First-principles data

## bare W(110) vs. a-SiO<sub>2</sub> (4.1 OH/nm²), initial uptake of tricarbonyl(trimethylenemethane)ruthenium with no inhibitor, precursor supplied at 10 Pa
transition-state theory on optB88-vdW//r²SCAN+rVV10 (no better than guessing on published processes) results
remark: r2SCAN+rVV10 missed its lab check on sticking probabilities; first steps on ideal surfaces, not a film's selectivity; one patch of a glass that a learned potential made; the limits are for a further step that takes 1 s or no time; the reference surface relaxed to a lower form; the slab has a lower form; this approach missed its lab check on selectivity; uptake on W(110) may be too high
lower limit of log10 of the uptake rate on W(110) over that on SiO2 (250 °C): 4.7
lower limit of log10 of the uptake rate on W(110) over that on SiO2 (350 °C): 4.8
upper limit of log10 of the uptake rate on W(110) over that on SiO2 (250 °C): 6.9
upper limit of log10 of the uptake rate on W(110) over that on SiO2 (350 °C): 8.7